Calculated properties

BaNi2PAs (P4mm), spins alternating (100) planes / GGA-PBE / average volume per atom 19.4 A^3/atom
ZnMg3S4 (Cmmm, No. 65), under an applied pressure of 6 GPa / GGA-PBEsol / density 3.472 g cm⁻³ / mean nearest-neighbor separation 2.503 Å / minimum nearest-neighbour distance for Zn 2.485 Å